According to LDA, AgAuF6 in P312 has an elastic constant C33 of 110.4 GPa, an elastic constant C44 of 35.34 GPa, a Poisson's ratio (Hill average) of 0.375, a longitudinal speed of sound in a polycrystal of 3.465 km/s, a transverse speed of sound in a polycrystal of 1.550 km/s and an elastic Debye temperature of 219.9 K.
According to PBEsol, Ti4ZrRh in P4/mmm has an elastic constant C33 of 152.1 GPa, an elastic constant C44 of 63.32 GPa, a Drude plasma energy (mean over directions) of 4.088 eV, a Drude plasma energy (in the basal plane) of 4.629 eV, a Drude plasma energy (along c) of 2.700 eV and a resistivity times mean free path, ρλ (mean over directions) of 10.29 10⁻¹⁶ Ω m².
At the PBEsol level, Cu3SbTe4 in I-42m shows an elastic constant C33 of 73.37 GPa, an elastic constant C44 of 24.84 GPa, a Poisson's ratio (Hill average) of 0.356, a longitudinal speed of sound in a polycrystal of 3.614 km/s, a transverse speed of sound in a polycrystal of 1.711 km/s and an elastic Debye temperature of 190.6 K.
At the PBEsol level, ZrTi2HfN4 in P3m1 shows an elastic constant C33 of 592.9 GPa, an elastic constant C44 of 96.59 GPa, a Poisson's ratio (Hill average) of 0.271, a longitudinal speed of sound in a polycrystal of 7.539 km/s, a transverse speed of sound in a polycrystal of 4.225 km/s and an elastic Debye temperature of 639.7 K.
At the HSE06 level, TiRh2Al3 in P4/mmm shows an elastic constant C33 of 211.1 GPa, an elastic constant C44 of 125.9 GPa, a Poisson's ratio (Hill average) of 0.262, a longitudinal speed of sound in a polycrystal of 6.716 km/s, a transverse speed of sound in a polycrystal of 3.815 km/s and an elastic Debye temperature of 523.0 K.
According to PBEsol, Zn3RuY4 in P4/mmm has an elastic constant C33 of 102.7 GPa, an elastic constant C44 of 42.97 GPa, a Poisson's ratio (Hill average) of 0.295, a longitudinal speed of sound in a polycrystal of 4.424 km/s, a transverse speed of sound in a polycrystal of 2.384 km/s and an elastic Debye temperature of 286.8 K.
According to HSEsol, In2SrH2 in P-3m1 has an elastic constant C33 of 51.05 GPa, an elastic constant C44 of 30.49 GPa, a Poisson's ratio (Hill average) of 0.195, a longitudinal speed of sound in a polycrystal of 3.868 km/s, a transverse speed of sound in a polycrystal of 2.382 km/s and an elastic Debye temperature of 293.8 K.
At the PBEsol level, RbGeSbBr6 in P312 shows an elastic constant C33 of 9.39 GPa, an elastic constant C44 of 5.11 GPa, a Poisson's ratio (Hill average) of 0.344, a longitudinal speed of sound in a polycrystal of 2.099 km/s, a transverse speed of sound in a polycrystal of 1.023 km/s and an elastic Debye temperature of 102.2 K.
At the PBEsol level, TiSc2O in P6_3/mmc shows an elastic constant C33 of 231.9 GPa, an elastic constant C44 of 56.49 GPa, a Poisson's ratio (Hill average) of 0.248, a longitudinal speed of sound in a polycrystal of 7.040 km/s, a transverse speed of sound in a polycrystal of 4.073 km/s and an elastic Debye temperature of 540.0 K.
At the PBEsol level, Cu2Cd2Ca3As4 in P-3m1 shows an elastic constant C33 of 84.42 GPa, an elastic constant C44 of 35.76 GPa, a Poisson's ratio (Hill average) of 0.239, a longitudinal speed of sound in a polycrystal of 4.583 km/s, a transverse speed of sound in a polycrystal of 2.683 km/s and an elastic Debye temperature of 321.1 K.
At the PBEsol level, TiVSi in P4/nmm shows an elastic constant C33 of 350.5 GPa, an elastic constant C44 of 80.13 GPa, a Drude plasma energy (mean over directions) of 3.834 eV, a Drude plasma energy (in the basal plane) of 4.263 eV, a Drude plasma energy (along c) of 2.785 eV and a resistivity times mean free path, ρλ (mean over directions) of 11.42 10⁻¹⁶ Ω m².
At the PBEsol level, Ir3Ti2Mg in P4/mmm shows an elastic constant C33 of 215.5 GPa, an elastic constant C44 of 102.4 GPa, a Drude plasma energy (mean over directions) of 4.830 eV, a Drude plasma energy (in the basal plane) of 3.804 eV, a Drude plasma energy (along c) of 6.406 eV and a resistivity times mean free path, ρλ (mean over directions) of 11.68 10⁻¹⁶ Ω m².
At the PBEsol level, Pd3Pt3Ge2Si in P-6 shows an elastic constant C33 of 207.0 GPa, an elastic constant C44 of 83.87 GPa, a Poisson's ratio (Hill average) of 0.389, a longitudinal speed of sound in a polycrystal of 4.446 km/s, a transverse speed of sound in a polycrystal of 1.898 km/s and an elastic Debye temperature of 260.0 K.
According to PBEsol, Al2Ni3PdZr2 in P3m1 has an elastic constant C33 of 250.3 GPa, an elastic constant C44 of 56.83 GPa, a Poisson's ratio (Hill average) of 0.334, a longitudinal speed of sound in a polycrystal of 5.789 km/s, a transverse speed of sound in a polycrystal of 2.892 km/s and an elastic Debye temperature of 392.5 K.
At the LDA level, Al2TeSe4 in I4/m shows an elastic constant C33 of 101.7 GPa, an elastic constant C44 of 22.50 GPa, a Poisson's ratio (Hill average) of 0.213, a longitudinal speed of sound in a polycrystal of 3.777 km/s, a transverse speed of sound in a polycrystal of 2.282 km/s and an elastic Debye temperature of 260.1 K.
At the HSE06 level, Al3PdY3Si2 in P-62m shows an elastic constant C33 of 192.1 GPa, an elastic constant C44 of 98.91 GPa, a Poisson's ratio (Hill average) of 0.228, a longitudinal speed of sound in a polycrystal of 6.231 km/s, a transverse speed of sound in a polycrystal of 3.700 km/s and an elastic Debye temperature of 454.9 K.
At the PBEsol level, Nb2CSi in P6_3/mmc shows an elastic constant C33 of 334.2 GPa, an elastic constant C44 of 197.4 GPa, a Poisson's ratio (Hill average) of 0.275, a longitudinal speed of sound in a polycrystal of 7.402 km/s, a transverse speed of sound in a polycrystal of 4.122 km/s and an elastic Debye temperature of 571.9 K.
At the PBEsol level, Mo4HfTa in P-3m1 shows an elastic constant C33 of 276.1 GPa, an elastic constant C44 of 90.98 GPa, a Drude plasma energy (mean over directions) of 6.704 eV, a Drude plasma energy (in the basal plane) of 6.673 eV, a Drude plasma energy (along c) of 6.766 eV and a resistivity times mean free path, ρλ (mean over directions) of 7.568 10⁻¹⁶ Ω m².
According to HSE06, Ag2Cu2MgSr in P-3m1 has an elastic constant C33 of 71.17 GPa, an elastic constant C44 of 15.46 GPa, a Poisson's ratio (Hill average) of 0.350, a longitudinal speed of sound in a polycrystal of 3.484 km/s, a transverse speed of sound in a polycrystal of 1.674 km/s and an elastic Debye temperature of 202.0 K.
According to PBEsol, LaBaO in P4/nmm (remark: doubtful: it relaxed to a cell whose proportions differ from the given one's by over 8%) has an elastic constant C33 of 13.98 GPa, an elastic constant C44 of 5.36 GPa, a Poisson's ratio (Hill average) of 0.214, a longitudinal speed of sound in a polycrystal of 2.540 km/s, a transverse speed of sound in a polycrystal of 1.532 km/s and an elastic Debye temperature of 151.9 K.
According to PBEsol, Ni2PdPtSi2 in P4mm has an elastic constant C33 of 387.7 GPa, an elastic constant C44 of 76.11 GPa, a Drude plasma energy (mean over directions) of 3.585 eV, a Drude plasma energy (in the basal plane) of 3.752 eV, a Drude plasma energy (along c) of 3.226 eV and a resistivity times mean free path, ρλ (mean over directions) of 27.32 10⁻¹⁶ Ω m².
At the PBEsol level, SnPd5 in R32 shows an elastic constant C33 of 291.8 GPa, an elastic constant C44 of 40.52 GPa, a Poisson's ratio (Hill average) of 0.374, a longitudinal speed of sound in a polycrystal of 4.673 km/s, a transverse speed of sound in a polycrystal of 2.098 km/s and an elastic Debye temperature of 283.8 K.
At the PBEsol level, YTaSb in P4/nmm shows an elastic constant C33 of 198.3 GPa, an elastic constant C44 of 63.59 GPa, a Drude plasma energy (mean over directions) of 3.698 eV, a Drude plasma energy (in the basal plane) of 4.031 eV, a Drude plasma energy (along c) of 2.918 eV and a resistivity times mean free path, ρλ (mean over directions) of 19.05 10⁻¹⁶ Ω m².
At the PBEsol level, CuNiCaSi in P-6m2 shows an elastic constant C33 of 111.4 GPa, an elastic constant C44 of 22.52 GPa, a Poisson's ratio (Hill average) of 0.281, a longitudinal speed of sound in a polycrystal of 5.409 km/s, a transverse speed of sound in a polycrystal of 2.987 km/s and an elastic Debye temperature of 386.0 K.